Simulation summary

MgCuMn4O8 (space group F-43m) by GGA-PBEsol (remark: doubtful) -> density of states within about 0.4 eV of the Fermi energy 0.480 states/eV per atom, spin polarisation near the Fermi level -86.29 %
RuTiAl2 (space group Fm-3m, #225), lattice fixed to that of RuNiAl2 by GGA-PBEsol -> density of states within about 0.2 eV of the Fermi energy 0.924 states/eV per atom, average electron speed at the Fermi level 2.708 10⁵ m/s, spin polarisation near the Fermi level 54.83 %, C11 256.6 GPa, C12 298.1 GPa, C44 154.9 GPa